First-principles data

| Formula | Case | Method | Remark | Standard deviation σ of the entire In, Ga and H hyperfine pattern in ESR [mT] | Overall ESR hyperfine broadening from In, Ga and H nuclei (standard deviation σ, single dominant nucleus excluded) [mT] | Spin-density participation ratio normalised to a cell of about 170 atoms |
|---|---|---|---|---|---|---|
| a-InGaZnO4 obtained at a quenching rate of 3 K ps⁻¹ | O vacancy (charge +1; the missing O was bonded to 1 In, 1 Ga and 1 Zn; nearest metals Ga at 1.6 Å, Zn at 1.8 Å, In at 2.0 Å, Zn at 3.4 Å and In at 3.4 Å) | LAK on r2SCAN geometries | not checked against measurements; a learned potential made the glass; this form is never the stable one in HSE06 | 243.3 | 28.9 | 0.054 |